Computed values

Task: estimate the PBEsol result for AlN (space group R3m).
Answer: theoretical max. energy gap near EF 3.712 eV and theoretical energy of the lowest unoccupied state relative to the highest occupied state 3.712 eV
Experiment gives AlN (wurtzite, P63mc) a band gap of 6.2 eV (300 K, direct).

Q: What does vdW-DF-cx give for the (1 1 0) Ru₂Ti₃ surface (space group No. 123) (4.3 Å film)?
A: The electronic density of states near the Fermi level (within about 0.2 eV) is 0.769 states/eV per atom.

Q: What does r2SCAN give for RbBrF₂ (space group No. 166)?
A: The theoretical max. energy gap near EF is 3.413 eV and the theoretical energy of the lowest unoccupied state relative to the highest occupied state is 3.413 eV.

Q: What does BLYP give for the (100) surface of La2NBi (space group P4/nmm) (7.2 Å film) (remark: doubtful: so small a gap may close between the k-points)?
A: The theoretical band-gap energy is 0.04 eV.

Q: What does AM05 give for a Li_Si center in FeCo₂Si (space group No. 225) (1 in 8)?
A: The electronic density of states near the Fermi level (within about 0.4 eV) is 0.878 states/eV per atom, the DOS spin polarization near EF is -54.73 %, the total magnetic moment per cell is 42.51 μ_B and the highest spin moment of any atom is 2.739 μ_B.

Task: estimate the PET-OMat-S (machine-learned potential) result for NbTaC (space group No. 26).
Answer: atomic volume 14.1 Å³ per atom

Q: What does r2SCAN give for the (1 0 1) Ga₃Cs₂ surface (space group No. 139) (5.8 Å film)?
A: The average nearest-neighbour interatomic distance is 3.016 Å, the distance between the top and bottom atomic planes of the slab is 4.225 Å and the smallest interatomic separation is 2.493 Å.

Task: estimate the r2SCAN result for the (1 1 0) TaTi₈ surface (space group No. 139) (12.2 Å film).
Answer: electronic density of states near the Fermi level (within about 0.2 eV) 1.913 states/eV per atom

Q: What does PBEsol give for Ni₂TmP₂ (space group No. 139)?
A: The electronic density of states near the Fermi level (within about 0.2 eV) is 2.056 states/eV per atom, the DOS spin polarization near EF is -81.32 % and the highest spin moment of any atom is 1.336 μ_B.

Task: estimate the PBEsol+SOC result for an As_Te center in Cs₆OTe₂ (space group No. 225) (25% As) (remark: doubtful: differences from other cells or methods may come from unequal k-meshes, smearings or other settings).
Answer: highest spin moment of any atom 0.323 μ_B

Q: What does optPBE-vdW give for Pt substituting for Ni in Ni3In (space group Pm-3m) (1 in 24)?
A: The electronic density of states near the Fermi level (within about 0.4 eV) is 1.116 states/eV per atom, the DOS spin polarization near EF is -25.25 %, the total magnetic moment per cell is 5.202 μ_B and the highest spin moment of any atom is 0.249 μ_B.

Task: estimate the PBEsol result for the (1 0 1) La₂MgP₂ surface (space group No. 127) (10.6 Å film).
Answer: electron affinity 2.66 eV

Q: What does AM05 give for a V_Ag⁰ center in PtNiAgO₄ (space group No. 74) (28-atom cell)?
A: The electronic density of states near the Fermi level (within about 0.4 eV) is 0.311 states/eV per atom, the DOS spin polarization near EF is 54.52 %, the total magnetic moment per cell is 3.013 μ_B and the highest spin moment of any atom is 0.608 μ_B.

Q: What does HSE06 give for an Arᵢ⁰ center in Mg₁₅Sb (space group No. 187) (48-atom cell, Sb-rich) (remark: doubtful: it includes the strain energy of another functional's geometry)?
A: The ΔEf is 4.63 eV.

Task: estimate the r2SCAN result for the (100) surface of V8Ir (space group I4/mmm) (4.4 Å film).
Answer: average nearest-neighbour interatomic distance 2.443 Å, distance between the top and bottom atomic planes of the slab 2.725 Å and smallest interatomic separation 2.400 Å

Task: estimate the r2SCAN result for a V_Fe⁰ center (site 3 of 3) in Ni₄PtFe₃ (space group No. 47) (32-atom cell, from the pure elements).
Answer: ΔEf 1.67 eV